## the reaction CH3C(O)C(CH)CH2* + O* → CH2C(CH)C(CH2)O* + OH* on Ru(10-11)
harmonic transition-state theory on r2SCAN+rVV10//rev-vdW-DF2 results
remark: the same calculation in rev-vdW-DF2 missed its lab check on barriers; the barrier may be too low, as DFT didn't follow the whole path
log₁₀(k_1/s⁻¹), forward step, per site with θ = 1 for each adsorbed reactant, T = 200 °C: -0.6
log₁₀(k_1/s⁻¹), forward step, per site with θ = 1 for each adsorbed reactant, T = 300 °C: 1.7
log₁₀(k_1/s⁻¹), forward step, per site with θ = 1 for each adsorbed reactant, T = 400 °C: 3.4
log10 of the reverse reaction rate per site in s⁻¹ at unit coverages and 300 °C: 3.5

## amorphous InGaZnO4, O atom (bonded to 1 In and 2 Ga; 3.64 Å from the defect) at an O vacancy (charge +2; the missing O was bonded to 1 In, 2 Ga and 1 Zn; nearest metals Ga at 2.3 Å, In at 2.4 Å, Ga at 2.5 Å, Ga at 2.8 Å and Zn at 2.9 Å)
LAK on r2SCAN geometries results
remark: such values missed their lab check; a learned potential made the glass
C_Q(¹⁷O): 4.77 MHz